Relaxed structures from a DFT study of interstitial H in amorphous In-W oxide (In:W = 14:1)

They can include metastable forms and reference structures, such as a clean host or a free molecule. Learned potentials proposed many of the starting structures, and made any amorphous part.

A periodic cell (HIn56O96W4, charge -1), relaxed in r2SCAN:
157
Lattice="12.7187 0 0 0 12.7187 0 0 0 12.7187" pbc="T T T"
In 10.666 5.286 0.024
In 5.177 1.392 0.097
In 12.482 11.457 0.31
O 9.274 11.995 0.326
In 12.194 8.2 0.359
In 7.534 6.914 0.507
O 6.479 12.281 0.621
O 5.715 7.907 0.71
In 9.421 9.79 0.659
In 2.321 6.952 0.78
In 3.263 11.059 0.854
In 7.694 3.457 1.015
O 3.031 8.948 1.028
O 3.462 0.573 1.101
In 4.523 4.617 1.071
O 9.693 1.885 1.175
O 0.056 3.22 1.154
O 10.38 8.03 1.337
O 11.798 0.416 1.448
In 1.865 2.143 1.363
H 0.214 9.972 1.386
O 6.449 5.26 1.486
O 5.661 2.731 1.632
O 0.5 6.803 1.836
W 9.87 0.194 1.886
O 2.937 3.74 2.057
O 10.592 5.082 2.078
O 7.752 10.141 2.056
O 10.465 11.002 2.134
O 3.724 6.305 2.213
O 5.086 10.467 2.249
W 6.544 11.547 2.288
In 4.474 8.301 2.392
O 8.016 7.326 2.545
O 8.186 0.101 2.694
O 2.465 11.351 2.779
In 12.486 4.532 2.859
O 7.909 3.216 3.09
O 5.593 0.195 3.153
O 1.515 1.375 3.238
In 10.043 6.906 3.162
In 3.401 0.36 3.425
In 6.731 5.838 3.494
O 10.383 0.473 3.695
In 6.026 2.384 3.674
In 11.165 10.273 3.917
In 12.4 1.082 4.021
O 11.539 3.03 4.038
In 0.916 7.168 4.029
O 5.738 7.748 4.004
In 7.608 8.937 4.036
In 3.243 4.257 4.125
O 3.937 2.236 4.24
In 9.562 3.66 4.249
O 1.349 5.09 4.156
O 2.781 8.508 4.161
O 0.069 9.037 4.182
O 11.648 6.18 4.34
O 9.777 8.726 4.31
O 7.177 11.085 4.292
In 1.628 10.403 4.364
O 5.502 4.457 4.523
O 8.62 5.595 4.461
O 12.612 11.746 4.53
In 8.792 12.575 4.986
O 3.79 12.276 5.432
O 6.091 1.441 5.541
O 8.983 1.998 5.617
In 4.19 8.091 5.636
O 10.139 11.063 5.634
O 3.578 5.858 5.807
In 5.83 11.773 5.875
O 7.904 8.066 6.017
O 5.46 9.738 6.08
O 12.456 1.229 6.215
In 4.073 1.663 6.337
O 10.17 4.329 6.314
O 0.737 6.981 6.344
O 2.701 3.37 6.369
In 11.707 5.739 6.455
In 8.548 6.024 6.53
O 1.34 10.731 6.5
In 9.76 9.119 6.615
In 5.263 4.942 6.748
O 7.623 12.534 6.678
In 10.711 2.313 6.83
In 12.028 11.756 6.754
In 7.322 2.271 7.002
In 1.937 5.277 6.988
O 7.278 4.529 7.171
O 10.223 7.064 7.243
O 5.327 7.201 7.178
In 1.235 2.163 7.374
O 0.204 4.046 7.376
In 0.911 8.813 7.408
O 3.052 8.882 7.449
In 3.102 11.379 7.44
O 11.64 9.697 7.477
In 6.636 8.855 7.571
O 10.432 0.28 7.671
O 2.7 0.774 7.702
O 5.277 2.868 7.678
O 5.085 11.863 7.937
O 8.339 10.051 7.985
In 8.534 12.232 8.462
O 7.671 6.977 8.579
O 2.222 6.271 8.797
In 3.938 7.408 8.762
O 7.864 1.61 8.909
O 10.628 2.739 8.862
O 5.278 5.526 9.03
O 12.016 5.881 8.952
O 12.643 11.816 9.052
O 0.492 1.856 9.36
In 10.232 6.732 9.49
O 0.68 8.87 9.545
O 3.274 3.431 9.598
In 12.255 3.842 9.556
O 2.825 11.313 9.596
In 11.186 0.592 9.683
In 5.345 2.551 9.746
W 6.976 5.683 9.682
O 6.139 9.334 9.67
O 8.92 5.155 9.762
O 10.002 8.668 9.814
In 11.54 10.073 9.761
O 9.886 11.466 9.958
In 5.113 11.576 9.997
In 8.962 3.051 10.177
O 6.924 3.848 10.159
In 8.273 9.761 10.162
In 1.437 0.084 10.267
In 0.724 6.766 10.261
O 7.267 11.735 10.284
O 3.727 8.107 10.652
O 4.909 0.835 10.767
O 1.089 4.655 10.806
In 2.322 9.625 10.9
O 9.805 1.378 11.126
W 2.689 3.789 11.232
O 6.647 6.604 11.154
O 11.057 3.721 11.408
O 12.403 0.404 11.557
O 11.503 6.743 11.55
In 5.486 8.776 11.632
In 8.086 0.286 11.679
O 4.444 10.617 11.799
O 1.994 2.255 11.892
O 4.473 3.353 11.938
O 1.259 7.925 11.942
O 11.358 9.965 12.019
O 8.005 8.911 12.091
O 1.667 11.3 12.069
O 7.219 2.079 12.189
O 3.067 5.356 12.255
In 11.507 2.046 12.622
O 8.61 5.119 12.71

A periodic cell (HIn56O96W4, charge -1), relaxed in HSE06:
157
Lattice="12.7187 0 0 0 12.7187 0 0 0 12.7187" pbc="T T T"
O 8.605 5.135 0.038
In 5.176 1.427 0.105
In 12.182 8.193 0.346
In 12.489 11.445 0.293
O 9.27 11.993 0.338
In 7.534 6.934 0.507
O 6.483 12.297 0.643
O 5.744 7.953 0.669
In 9.424 9.796 0.677
In 2.321 7.023 0.769
In 3.261 11.087 0.839
In 7.659 3.484 1.024
O 3.078 8.991 0.994
O 3.475 0.582 1.111
In 4.503 4.644 1.098
O 9.719 1.853 1.178
O 0.067 3.178 1.208
O 11.794 0.383 1.433
In 1.893 2.16 1.425
O 10.404 8.08 1.376
H 0.236 10.035 1.403
O 6.431 5.285 1.496
O 5.642 2.759 1.643
O 0.528 6.915 1.828
W 9.883 0.181 1.891
O 10.653 5.13 2.032
O 2.957 3.754 2.112
O 7.747 10.15 2.06
O 10.46 10.999 2.148
O 3.734 6.367 2.151
O 5.1 10.484 2.242
W 6.551 11.553 2.295
In 4.508 8.325 2.358
O 8.022 7.325 2.548
O 8.206 0.073 2.716
O 2.504 11.334 2.799
In 12.463 4.505 2.878
O 7.907 3.193 3.081
In 10.051 6.903 3.145
O 5.614 0.199 3.165
O 1.517 1.33 3.258
In 3.423 0.337 3.444
In 6.725 5.851 3.495
O 10.391 0.466 3.691
In 6.014 2.398 3.675
In 11.161 10.26 3.917
In 12.398 1.073 4.038
O 11.511 3.014 4.028
In 0.908 7.174 4.011
O 5.738 7.762 3.987
In 7.616 8.931 4.035
O 1.344 5.104 4.106
O 3.935 2.218 4.245
In 3.213 4.225 4.184
O 2.769 8.503 4.181
O 0.063 9.037 4.205
In 9.537 3.619 4.271
O 11.644 6.175 4.332
O 9.774 8.714 4.317
O 7.155 11.056 4.292
O 8.621 5.566 4.439
In 1.618 10.393 4.357
O 5.487 4.475 4.514
O 12.602 11.737 4.551
In 8.781 12.555 4.971
O 3.831 12.273 5.445
O 6.092 1.484 5.549
O 8.98 1.972 5.624
In 4.187 8.093 5.638
O 10.126 11.051 5.617
O 3.571 5.842 5.834
In 5.83 11.727 5.897
O 7.905 8.043 6.015
O 5.466 9.706 6.123
O 12.441 1.237 6.22
In 4.085 1.677 6.329
O 2.675 3.374 6.343
O 10.179 4.299 6.312
In 11.708 5.714 6.429
O 0.723 6.957 6.355
In 8.556 6.01 6.496
O 1.355 10.73 6.498
In 9.757 9.106 6.603
In 5.273 4.955 6.742
In 12.013 11.739 6.744
O 7.611 12.497 6.654
In 10.684 2.276 6.846
In 7.308 2.291 6.996
In 1.938 5.284 7.023
O 7.279 4.521 7.116
O 10.225 7.034 7.219
O 5.317 7.189 7.19
In 1.223 2.169 7.362
O 0.219 4.059 7.394
In 0.906 8.808 7.381
O 3.029 8.833 7.429
O 11.64 9.687 7.449
In 3.087 11.419 7.439
O 2.702 0.799 7.649
In 6.652 8.819 7.587
O 10.437 0.25 7.672
O 5.256 2.893 7.688
O 8.347 10.028 7.976
O 5.065 11.837 7.957
In 8.529 12.214 8.438
O 7.693 6.924 8.575
O 7.947 1.6 8.829
O 2.218 6.26 8.829
In 3.917 7.402 8.752
O 10.664 2.711 8.867
O 5.301 5.517 9.042
O 11.996 5.86 8.985
O 12.61 11.802 9.054
O 0.525 1.849 9.355
In 10.208 6.713 9.447
O 0.67 8.867 9.516
O 3.236 3.461 9.639
In 12.267 3.825 9.566
O 2.795 11.344 9.582
In 11.156 0.562 9.691
W 6.99 5.658 9.688
O 6.209 9.297 9.686
In 11.531 10.049 9.745
In 5.259 2.635 9.76
O 8.93 5.123 9.786
O 10.007 8.641 9.791
O 9.877 11.431 9.933
In 5.117 11.644 10.007
In 8.966 3.013 10.125
O 6.934 3.813 10.121
In 8.295 9.763 10.166
In 1.39 0.066 10.251
In 0.693 6.776 10.261
O 7.273 11.759 10.28
O 3.734 8.17 10.609
O 4.929 0.893 10.767
O 1.069 4.668 10.821
In 2.298 9.644 10.864
O 9.774 1.363 11.105
O 6.68 6.562 11.152
W 2.658 3.826 11.273
O 11.089 3.683 11.428
O 12.387 0.405 11.546
O 11.505 6.739 11.571
In 5.471 8.822 11.611
In 8.071 0.29 11.706
O 4.463 10.667 11.774
O 1.255 7.951 11.916
O 1.986 2.318 11.964
O 4.46 3.397 11.953
O 11.379 9.957 12.007
O 1.673 11.309 12.049
O 8.063 8.907 12.093
O 7.216 2.077 12.238
O 3.024 5.372 12.286
In 11.534 2.032 12.646
In 10.654 5.265 12.705

A periodic cell (HIn56O96W4, charge +1), relaxed in r2SCAN:
157
Lattice="12.7187 0 0 0 12.7187 0 0 0 12.7187" pbc="T T T"
In 10.646 5.225 0.014
In 12.39 11.616 0.033
In 5.175 1.347 0.109
In 12.158 8.034 0.289
O 9.261 11.99 0.294
In 7.548 6.88 0.46
O 5.694 7.82 0.647
O 6.455 12.242 0.645
In 9.442 9.78 0.659
In 2.345 6.902 0.802
In 3.34 11.014 0.827
In 7.692 3.427 1.005
In 4.556 4.551 1.018
O 3.471 0.481 1.141
O 0.055 3.235 1.109
O 9.707 1.901 1.157
O 3.036 8.898 1.166
O 11.799 0.456 1.271
In 1.834 2.108 1.302
O 10.396 8.022 1.332
O 6.456 5.235 1.464
O 5.659 2.685 1.65
W 9.869 0.213 1.83
O 0.497 6.686 1.788
O 2.934 3.683 1.986
O 10.606 11.029 2.016
O 10.568 5.066 2.073
O 7.795 10.154 2.077
O 3.738 6.202 2.288
O 5.128 10.404 2.318
W 6.574 11.552 2.313
In 4.568 8.195 2.359
O 8.005 7.342 2.5
O 8.196 0.097 2.649
In 12.509 4.564 2.809
O 2.821 11.194 3.033
O 1.477 1.119 3.073
O 7.909 3.24 3.081
In 10.033 6.913 3.141
O 5.591 0.173 3.184
H 3.66 10.714 3.204
In 3.445 0.506 3.46
In 6.772 5.83 3.467
O 10.417 0.441 3.628
In 6.025 2.439 3.709
O 0.069 9.089 3.652
In 11.125 10.302 3.863
In 12.402 1.098 4.008
O 11.572 3.041 3.988
In 3.326 4.446 3.965
In 0.881 7.197 3.989
O 5.751 7.745 4.015
In 7.615 8.947 4.022
In 9.588 3.688 4.197
O 1.368 5.109 4.158
O 3.896 2.359 4.289
O 11.653 6.209 4.299
O 2.704 8.515 4.257
O 9.784 8.739 4.292
O 7.213 11.113 4.315
O 8.642 5.631 4.439
In 1.521 10.337 4.446
O 5.535 4.491 4.513
O 12.62 11.732 4.524
In 8.812 12.6 4.991
O 6.074 1.465 5.546
O 3.773 12.407 5.495
O 8.978 2.004 5.567
In 4.193 8.107 5.635
O 10.149 11.075 5.611
O 3.599 5.874 5.766
In 5.836 11.837 5.878
O 7.89 8.096 5.994
O 5.412 9.803 6.077
O 12.442 1.249 6.165
O 10.15 4.348 6.256
O 0.704 7.069 6.264
In 4.064 1.683 6.421
In 11.681 5.779 6.406
O 2.765 3.394 6.529
In 8.521 6.029 6.514
O 1.323 10.704 6.522
In 9.752 9.124 6.583
In 12.019 11.764 6.739
O 7.629 12.572 6.69
In 10.693 2.345 6.784
In 5.234 4.915 6.759
In 1.911 5.33 6.877
In 7.334 2.25 7.021
O 7.26 4.535 7.184
O 10.198 7.078 7.219
O 5.318 7.23 7.17
In 1.205 2.236 7.273
O 0.17 4.127 7.256
O 11.642 9.673 7.448
In 3.133 11.3 7.444
In 0.942 8.783 7.469
In 6.627 8.885 7.542
O 3.077 8.956 7.496
O 10.409 0.305 7.622
O 5.312 2.825 7.732
O 2.554 0.717 7.834
O 8.357 10.05 7.993
O 5.066 11.914 7.952
O 7.671 7.002 8.547
In 8.552 12.221 8.461
O 2.174 6.372 8.684
O 10.606 2.78 8.808
In 3.949 7.419 8.761
O 7.88 1.597 8.948
O 12.029 5.948 8.903
O 12.637 11.857 8.917
O 5.274 5.529 9.002
O 0.437 1.988 9.229
In 12.233 3.919 9.475
In 10.227 6.76 9.455
In 11.198 0.648 9.604
O 3.31 3.425 9.6
W 6.984 5.688 9.636
O 0.653 8.895 9.584
O 6.119 9.343 9.649
O 8.928 5.178 9.711
In 11.541 10.094 9.669
O 2.802 11.296 9.654
In 1.534 0.256 9.826
In 5.394 2.535 9.81
O 10.03 8.686 9.89
O 9.949 11.493 9.968
In 5.13 11.554 10.003
In 8.986 3.08 10.165
O 6.952 3.867 10.164
In 0.747 6.764 10.24
In 8.264 9.735 10.164
O 7.297 11.706 10.274
O 1.116 4.669 10.748
O 3.682 8.094 10.653
O 4.918 0.794 10.785
In 2.277 9.622 10.931
O 9.854 1.391 11.115
O 6.663 6.622 11.104
W 2.7 3.799 11.211
O 11.061 3.736 11.335
O 12.553 0.479 11.355
O 11.48 6.667 11.509
In 8.115 0.3 11.619
In 5.474 8.719 11.584
O 4.454 10.57 11.796
O 2.012 2.266 11.863
O 4.505 3.314 11.917
O 1.264 7.869 11.968
O 8.016 8.897 12.103
O 11.451 9.908 12.115
O 7.21 2.045 12.189
O 3.114 5.355 12.242
O 1.595 11.008 12.382
In 11.543 2.074 12.527
O 8.598 5.07 12.664

A periodic cell (HIn56O96W4, charge +1), relaxed in HSE06:
157
Lattice="12.7187 0 0 0 12.7187 0 0 0 12.7187" pbc="T T T"
In 5.176 1.395 0.118
In 12.142 8.031 0.295
O 9.257 11.985 0.307
In 7.56 6.904 0.47
O 5.754 7.894 0.6
In 9.45 9.787 0.672
O 6.462 12.267 0.669
In 2.338 6.991 0.796
In 3.358 11.05 0.78
In 7.645 3.468 1.019
In 4.516 4.591 1.076
O 3.092 8.96 1.129
O 11.807 0.394 1.237
O 3.49 0.491 1.151
O 9.748 1.856 1.16
O 0.059 3.19 1.165
In 1.86 2.137 1.377
O 10.4 8.052 1.361
O 6.429 5.269 1.481
O 5.633 2.719 1.667
W 9.889 0.187 1.839
O 0.513 6.788 1.789
O 10.617 5.11 2.03
O 2.946 3.704 2.082
O 7.775 10.154 2.069
O 10.576 11.02 2.052
O 3.742 6.295 2.201
In 4.625 8.221 2.298
O 5.124 10.436 2.318
W 6.581 11.554 2.317
O 8.002 7.336 2.518
O 8.221 0.062 2.677
In 12.489 4.555 2.819
O 2.796 11.178 3.02
O 1.494 1.113 3.116
O 7.906 3.211 3.074
In 10.035 6.906 3.132
O 5.619 0.177 3.2
H 3.625 10.679 3.154
In 3.465 0.452 3.466
In 6.751 5.836 3.478
O 10.434 0.444 3.621
In 6.018 2.434 3.713
O 0.057 9.085 3.738
In 11.122 10.289 3.874
In 12.404 1.101 4.018
O 11.549 3.035 3.972
In 0.884 7.196 3.992
O 5.74 7.762 3.998
In 7.622 8.937 4.022
In 3.267 4.33 4.106
O 1.357 5.119 4.114
In 9.566 3.645 4.214
O 3.908 2.291 4.3
O 11.65 6.208 4.295
O 2.675 8.517 4.314
O 9.776 8.726 4.302
O 7.19 11.075 4.31
O 8.633 5.595 4.421
O 5.502 4.49 4.505
In 1.517 10.342 4.458
O 12.611 11.733 4.547
In 8.802 12.58 4.969
O 3.806 12.371 5.499
O 6.07 1.482 5.562
O 8.97 1.976 5.567
In 4.2 8.11 5.634
O 10.136 11.067 5.596
O 3.591 5.851 5.817
In 5.841 11.799 5.886
O 7.888 8.067 5.994
O 5.414 9.782 6.132
O 12.415 1.267 6.161
O 10.159 4.316 6.253
O 0.703 7.037 6.291
In 4.063 1.664 6.421
O 2.725 3.385 6.429
In 11.687 5.747 6.378
In 8.534 6.008 6.485
O 1.333 10.705 6.528
In 9.748 9.104 6.567
In 12.006 11.757 6.72
O 7.626 12.527 6.661
In 10.655 2.309 6.802
In 5.253 4.931 6.764
In 7.312 2.265 7.01
In 1.921 5.339 6.951
O 7.264 4.515 7.121
In 1.188 2.247 7.236
O 10.204 7.044 7.195
O 5.306 7.229 7.186
O 0.192 4.15 7.274
In 0.938 8.782 7.437
O 11.64 9.663 7.408
In 3.142 11.286 7.441
O 3.061 8.941 7.499
O 10.414 0.28 7.623
In 6.649 8.857 7.557
O 5.271 2.848 7.731
O 2.543 0.725 7.774
O 8.373 10.031 7.98
O 5.053 11.916 7.965
In 8.549 12.213 8.436
O 7.691 6.943 8.538
O 2.186 6.36 8.744
O 10.641 2.754 8.815
In 3.938 7.426 8.761
O 7.959 1.594 8.857
O 12.013 5.921 8.94
O 12.611 11.85 8.892
O 5.3 5.522 9.013
O 0.477 1.997 9.202
In 10.207 6.737 9.418
In 12.242 3.899 9.489
O 0.641 8.893 9.549
In 11.172 0.619 9.607
O 3.271 3.46 9.646
W 7 5.667 9.649
In 11.531 10.067 9.61
O 2.782 11.319 9.636
In 1.505 0.246 9.747
O 8.937 5.145 9.741
O 6.196 9.331 9.652
In 5.298 2.628 9.817
O 10.041 8.657 9.851
O 9.954 11.452 9.935
In 5.154 11.632 10.006
In 8.986 3.039 10.117
O 6.957 3.833 10.13
In 8.304 9.753 10.163
In 0.709 6.77 10.251
O 7.319 11.743 10.268
O 3.705 8.167 10.625
O 4.947 0.862 10.787
O 1.089 4.676 10.768
In 2.252 9.633 10.886
O 9.826 1.372 11.096
O 6.697 6.593 11.103
O 12.545 0.492 11.317
W 2.665 3.839 11.26
O 11.082 3.698 11.358
O 11.477 6.666 11.531
In 5.489 8.782 11.555
In 8.099 0.31 11.663
O 4.509 10.639 11.767
O 4.484 3.368 11.949
O 1.252 7.897 11.942
O 2.003 2.333 11.952
O 8.078 8.905 12.089
O 11.46 9.906 12.134
O 7.214 2.053 12.243
O 3.054 5.37 12.279
O 1.617 11.017 12.338
In 11.565 2.055 12.549
O 8.586 5.094 12.714
In 10.628 5.209 12.7
In 12.416 11.615 12.682

A periodic cell (HIn56O96W4, charge +1), relaxed in r2SCAN:
157
Lattice="12.7187 0 0 0 12.7187 0 0 0 12.7187" pbc="T T T"
In 10.705 5.163 0.025
In 12.425 11.598 0.043
In 5.175 1.378 0.087
In 12.114 8.011 0.275
O 9.301 11.978 0.291
In 7.692 6.901 0.47
O 6.506 12.282 0.614
In 2.321 6.952 0.74
O 5.737 7.903 0.743
In 9.444 9.795 0.663
H 5.147 7.124 0.819
In 3.288 11.076 0.862
In 7.674 3.459 0.997
In 4.526 4.536 1.044
O 3.465 0.583 1.113
O 9.754 1.869 1.143
O 0.052 3.261 1.114
O 3.02 8.95 1.057
O 10.274 7.931 1.236
O 11.858 0.438 1.292
In 1.87 2.174 1.357
O 6.453 5.289 1.413
O 5.645 2.723 1.634
W 9.912 0.197 1.835
O 0.486 6.757 1.775
O 3.894 6.404 1.996
O 10.648 11.007 2.023
O 2.919 3.787 2.091
O 10.575 5.059 2.089
O 7.809 10.153 2.058
O 5.134 10.448 2.218
W 6.572 11.555 2.279
O 7.973 7.344 2.52
In 4.294 8.44 2.59
O 8.243 0.06 2.663
In 12.498 4.537 2.844
O 2.578 11.307 2.832
O 7.912 3.169 3.05
O 5.627 0.19 3.148
In 10.004 6.889 3.142
O 1.523 1.37 3.215
In 3.417 0.37 3.433
In 6.657 5.877 3.446
O 10.442 0.445 3.629
In 6.03 2.395 3.691
O 0.111 9.095 3.752
In 11.162 10.3 3.88
In 12.417 1.101 4.011
O 11.545 3.04 4.019
In 0.86 7.192 4
O 5.699 7.795 4.023
In 7.606 8.948 3.998
O 1.367 5.129 4.138
In 9.558 3.678 4.185
In 3.223 4.191 4.18
O 2.773 8.496 4.226
O 3.95 2.207 4.275
O 11.635 6.216 4.314
O 9.789 8.732 4.26
O 7.169 11.078 4.288
O 8.568 5.601 4.404
In 1.61 10.412 4.358
O 5.481 4.466 4.493
O 12.624 11.749 4.549
In 8.808 12.591 4.957
O 3.786 12.322 5.484
O 6.095 1.433 5.554
O 8.97 1.997 5.557
O 10.142 11.065 5.592
In 4.191 8.084 5.715
O 3.596 5.86 5.827
In 5.852 11.805 5.873
O 7.886 8.082 5.977
O 12.43 1.252 6.171
O 10.148 4.355 6.249
O 5.379 9.795 6.178
O 0.728 7.041 6.284
In 4.08 1.61 6.415
O 2.734 3.366 6.36
In 11.689 5.77 6.423
In 8.525 6.013 6.478
In 9.753 9.12 6.548
O 1.376 10.67 6.47
In 12.036 11.759 6.716
O 7.656 12.512 6.663
In 10.678 2.333 6.77
In 5.264 4.926 6.766
In 7.329 2.261 7.007
In 1.93 5.329 6.959
O 7.274 4.523 7.161
O 10.182 7.078 7.21
O 5.347 7.198 7.218
In 1.21 2.217 7.253
O 0.205 4.117 7.277
In 0.945 8.796 7.434
O 11.645 9.665 7.423
In 3.174 11.261 7.417
O 3.083 8.894 7.526
O 10.418 0.289 7.62
In 6.66 8.86 7.563
O 5.276 2.855 7.699
O 2.563 0.711 7.798
O 5.074 11.994 7.943
O 8.392 10.024 7.991
In 8.56 12.226 8.45
O 7.683 6.993 8.607
O 10.599 2.773 8.792
O 2.216 6.334 8.763
In 3.98 7.402 8.83
O 7.888 1.597 8.903
O 12.006 5.933 8.872
O 12.65 11.834 8.891
O 5.297 5.528 9.069
O 0.447 1.955 9.217
In 10.203 6.747 9.431
In 12.224 3.892 9.464
In 11.204 0.627 9.595
O 3.267 3.409 9.576
O 0.67 8.889 9.552
O 6.152 9.368 9.64
In 11.557 10.069 9.636
O 2.835 11.268 9.614
W 6.997 5.694 9.714
In 1.538 0.209 9.814
In 5.341 2.583 9.785
O 8.927 5.159 9.76
O 9.964 11.448 9.948
O 10.055 8.657 9.964
In 5.141 11.596 9.99
In 8.976 3.044 10.159
O 6.948 3.855 10.166
In 0.707 6.762 10.224
In 8.307 9.761 10.155
O 7.318 11.725 10.27
O 1.074 4.66 10.723
O 3.766 8.105 10.728
O 4.925 0.831 10.763
In 2.316 9.612 10.938
O 9.842 1.356 11.092
W 2.659 3.804 11.196
O 6.668 6.621 11.196
O 12.537 0.454 11.341
O 11.072 3.686 11.331
O 11.498 6.617 11.501
In 5.558 8.831 11.604
In 8.102 0.299 11.663
O 4.493 10.633 11.815
O 1.971 2.303 11.903
O 4.477 3.335 11.902
O 1.233 7.892 11.924
O 7.934 8.934 12.11
O 7.226 2.075 12.187
O 3.053 5.338 12.226
O 11.448 9.895 12.159
O 1.624 11.088 12.265
In 11.585 2.041 12.524
O 8.649 5.067 12.679

A periodic cell (HIn56O96W4, charge +1), relaxed in HSE06:
157
Lattice="12.7187 0 0 0 12.7187 0 0 0 12.7187" pbc="T T T"
O 8.634 5.085 0.009
In 5.181 1.405 0.094
In 12.116 8.02 0.281
O 9.292 11.966 0.307
In 7.669 6.912 0.48
O 6.51 12.296 0.643
In 2.334 7.022 0.714
O 5.748 7.917 0.695
In 9.446 9.788 0.686
H 5.118 7.176 0.831
In 3.292 11.095 0.852
In 7.65 3.475 1.014
O 3.069 8.988 1.041
O 3.481 0.586 1.121
O 9.783 1.827 1.147
In 4.52 4.56 1.058
O 0.072 3.196 1.175
O 11.849 0.378 1.255
O 10.301 7.96 1.275
In 1.906 2.179 1.409
O 6.443 5.293 1.437
O 5.634 2.739 1.642
W 9.923 0.169 1.845
O 0.535 6.88 1.772
O 3.925 6.462 1.921
O 10.644 5.104 2.036
O 2.95 3.792 2.124
O 7.797 10.154 2.064
O 10.61 10.998 2.066
O 5.144 10.46 2.223
W 6.577 11.556 2.291
O 7.976 7.338 2.528
In 4.287 8.469 2.606
O 8.259 0.034 2.689
O 2.604 11.292 2.849
In 12.479 4.503 2.857
O 7.908 3.146 3.052
In 10.01 6.88 3.129
O 5.641 0.188 3.166
O 1.525 1.323 3.231
In 3.437 0.348 3.45
In 6.656 5.882 3.452
O 10.453 0.447 3.624
In 6.014 2.4 3.692
O 0.108 9.092 3.856
In 11.159 10.284 3.894
In 12.416 1.101 4.023
O 11.516 3.029 4.011
In 0.851 7.186 3.985
O 5.697 7.797 4.016
In 7.609 8.939 3.997
O 1.367 5.133 4.084
In 9.532 3.636 4.214
In 3.21 4.178 4.209
O 2.79 8.498 4.233
O 3.941 2.195 4.279
O 11.634 6.205 4.307
O 9.784 8.717 4.27
O 7.149 11.051 4.289
O 8.575 5.574 4.385
In 1.608 10.418 4.362
O 5.462 4.479 4.483
O 12.614 11.748 4.568
In 8.797 12.575 4.944
O 3.818 12.319 5.501
O 6.087 1.459 5.564
O 8.964 1.972 5.567
O 10.126 11.059 5.58
In 4.199 8.089 5.725
O 3.592 5.852 5.858
In 5.852 11.773 5.888
O 7.883 8.06 5.979
O 12.41 1.271 6.17
O 5.399 9.772 6.206
O 2.715 3.369 6.345
O 10.15 4.33 6.252
O 0.724 7.021 6.288
In 4.078 1.62 6.407
In 11.69 5.746 6.399
In 8.531 6 6.448
In 9.744 9.106 6.532
O 1.394 10.671 6.467
O 7.646 12.479 6.643
In 12.019 11.76 6.7
In 10.649 2.305 6.79
In 5.266 4.932 6.766
In 7.309 2.275 6.999
In 1.933 5.339 6.992
O 7.269 4.512 7.096
In 1.195 2.233 7.229
O 10.186 7.053 7.183
O 5.336 7.198 7.239
O 0.216 4.142 7.282
In 0.945 8.795 7.397
O 11.644 9.659 7.377
In 3.169 11.271 7.424
O 3.071 8.879 7.515
O 10.416 0.272 7.621
In 6.675 8.838 7.58
O 5.252 2.87 7.706
O 2.554 0.726 7.759
O 8.402 10.006 7.985
O 5.063 11.953 7.968
In 8.553 12.214 8.431
O 7.707 6.939 8.598
O 7.95 1.591 8.833
O 10.624 2.757 8.801
O 2.21 6.335 8.79
In 3.962 7.403 8.827
O 11.982 5.914 8.901
O 12.625 11.836 8.859
O 5.316 5.522 9.076
O 0.468 1.969 9.194
In 10.174 6.733 9.389
In 12.226 3.883 9.477
O 0.65 8.895 9.512
In 11.18 0.608 9.597
O 3.24 3.435 9.614
In 11.538 10.049 9.559
O 2.802 11.298 9.609
In 1.508 0.216 9.743
W 7.009 5.672 9.716
O 6.221 9.339 9.662
In 5.275 2.649 9.795
O 8.936 5.132 9.787
O 10.058 8.637 9.924
O 9.971 11.421 9.919
In 5.158 11.651 10.008
In 8.973 3.01 10.119
O 6.955 3.826 10.13
In 0.673 6.773 10.221
In 8.329 9.765 10.165
O 7.337 11.747 10.271
O 1.06 4.67 10.731
O 3.77 8.174 10.689
O 4.957 0.88 10.766
In 2.283 9.63 10.898
O 9.82 1.344 11.074
W 2.633 3.836 11.229
O 6.699 6.585 11.187
O 12.536 0.466 11.307
O 11.102 3.659 11.36
O 11.504 6.631 11.521
In 5.547 8.874 11.596
In 8.099 0.302 11.696
O 4.523 10.685 11.8
O 4.467 3.373 11.917
O 1.231 7.916 11.891
O 1.97 2.356 11.961
O 7.975 8.929 12.114
O 7.234 2.074 12.228
O 3.018 5.353 12.247
O 11.44 9.892 12.193
O 1.63 11.066 12.269
In 11.605 2.029 12.553
In 10.678 5.17 12.703
In 12.431 11.595 12.692
